DFT results

Within PBEsol+D3(BJ), GaAuSe2 (P-4m2, no. 115) is found to have a lowest ω_opt(Γ) (< 0 if imaginary) of -32.72 cm^-1.
Ag3K2Br5 (C2/m, no. 12) was studied in SevenNet-l3i5+D3(BJ) (machine-learned potential), where its lowest ω_opt(Γ) (< 0 if imaginary) equals 27.29 cm^-1.
C12H12O4 (C2/m, no. 12) (at 1.5 GPa) was studied in HSE06+D3(BJ), where its lowest ω_opt(Γ) (< 0 if imaginary) equals 37.64 cm^-1.
Within PET-OMAD-S (machine-learned potential), Mg2Sn5Se3Te4 (Imm2, no. 44) is found to have a lowest ω_opt(Γ) (< 0 if imaginary) of -95.34 cm^-1.
Ba9Te2SeC9 (P-62m) was studied in SevenNet-l3i5 (machine-learned potential), where its lowest ω_opt(Γ) (< 0 if imaginary) equals 28.80 cm^-1.
Al3Zn3Ag2 (R32, no. 155) was studied in PET-OMat-S (machine-learned potential), where its lowest ω_opt(Γ) (< 0 if imaginary) equals 61.05 cm^-1.
In3CuSb2Te2 (P-4m2, no. 115) was studied in PET-OMAD-S (machine-learned potential), where its lowest ω_opt(Γ) (< 0 if imaginary) equals 37.79 cm^-1.
SnMg4Te5 (Imm2, no. 44) was studied in PET-OMat-S (machine-learned potential), where its lowest ω_opt(Γ) (< 0 if imaginary) equals 24.19 cm^-1.
beta-Cu2BaS2 (+0.75% uniaxial strain along [110]) was studied in PBEsol, where its lowest ω_opt(Γ) (< 0 if imaginary) equals 72.34 cm^-1.
NiAuAgSb (P3m1, no. 156) was studied in HSE06, where its lowest ω_opt(Γ) (< 0 if imaginary) equals 14.62 cm^-1.
Fe2Ca3O5Br2 (I4/mmm, no. 139) was studied in MACE-MPA-0 (machine-learned potential), where its lowest ω_opt(Γ) (< 0 if imaginary) equals -104.7 cm^-1.
Within PET-OMat-S (machine-learned potential), AlZnNb4C2 (P-6m2, no. 187) is found to have a lowest ω_opt(Γ) (< 0 if imaginary) of 68.57 cm^-1.
Within PBEsol, Ga5CoU (P4/mmm, no. 123) (+2% uniaxial strain along [001]) is found to have a lowest ω_opt(Γ) (< 0 if imaginary) of 105.3 cm^-1.
Within PET-OMat-S (machine-learned potential), MoCaN2 (Pmmn, no. 59) is found to have a lowest ω_opt(Γ) (< 0 if imaginary) of 109.8 cm^-1.
Within PBEsol, LiNi2AgSc4 (R-3m, no. 166) is found to have a lowest ω_opt(Γ) (< 0 if imaginary) of 74.93 cm^-1.
AuPd2Pt (P4/mmm, no. 123) was studied in LDA, where its lowest ω_opt(Γ) (< 0 if imaginary) equals 79.00 cm^-1.
Within PET-OMat-S (machine-learned potential), Mg2TeO5 (Cmcm, no. 63) is found to have a lowest ω_opt(Γ) (< 0 if imaginary) of 91.73 cm^-1.
An ultrathin sheet of MgCl2 (magnesium chloride) was studied in LDA, where its lowest ω_opt(Γ) (< 0 if imaginary) equals 160.6 cm^-1.
Within SevenNet-0 (machine-learned potential), FeSc2Mg (P4/mmm, no. 123) is found to have a lowest ω_opt(Γ) (< 0 if imaginary) of 46.16 cm^-1.
Within PET-OMat-S (machine-learned potential), HgMgLi2N2 (R3m, no. 160) is found to have a lowest ω_opt(Γ) (< 0 if imaginary) of 106.0 cm^-1.
Within r2SCAN, C4H10Cl2N6O4Zn (P21/c, no. 14) (at 4 GPa) is found to have a lowest ω_opt(Γ) (< 0 if imaginary) of 51.07 cm^-1, an ε∞ (isotropic average) of 2.928 and a directionally averaged long-wavelength refractive index of 1.711.
Al2Cu2SiGeSe8 (C2, no. 5) was studied in SevenNet-0+D3(BJ) (machine-learned potential), where its lowest ω_opt(Γ) (< 0 if imaginary) equals 51.87 cm^-1.
Within PET-OMat-S (machine-learned potential), Co6Mn5Ge (Immm, no. 71) is found to have a lowest ω_opt(Γ) (< 0 if imaginary) of 118.0 cm^-1.
GaAgZr (P63/mmc, no. 194) was studied in PET-OMat-S (machine-learned potential), where its lowest ω_opt(Γ) (< 0 if imaginary) equals -49.16 cm^-1.
Within HSE06, Zn2CdBa (R3m, no. 160) is found to have a lowest ω_opt(Γ) (< 0 if imaginary) of 57.18 cm^-1.
Within PBEsol, CoVSi (R-3m, no. 166) is found to have a lowest ω_opt(Γ) (< 0 if imaginary) of 187.0 cm^-1.
Na2HCl (P4/mmm, no. 123) was studied in r2SCAN, where its lowest ω_opt(Γ) (< 0 if imaginary) equals -59.36 cm^-1.
MgZnSe2 (P-6m2) was studied in LDA, where its lowest ω_opt(Γ) (< 0 if imaginary) equals -78.44 cm^-1.
Within PET-OMat-S (machine-learned potential), PdCo2IrSi4 (Pmmm, no. 47) is found to have a lowest ω_opt(Γ) (< 0 if imaginary) of -83.07 cm^-1.
Within r2SCAN, Ga2BN3 (Imm2, no. 44) (at 5 GPa) is found to have a lowest ω_opt(Γ) (< 0 if imaginary) of 184.4 cm^-1.
Zn2Pb2SeTe3 (P-4m2, no. 115) was studied in PBEsol, where its lowest ω_opt(Γ) (< 0 if imaginary) equals -26.48 cm^-1, its power reflection coefficient at 589 nm equals 41.13 %, its refractive index at 589 nm equals 3.943, its imaginary part of the refractive index at 589 nm equals 1.536, its refractive index at 193 nm equals 1.266 and its imaginary part of the refractive index at 193 nm equals 1.994.
Within PBEsol, SnThSe3 (P21/m, no. 11) is found to have a lowest ω_opt(Γ) (< 0 if imaginary) of 41.81 cm^-1.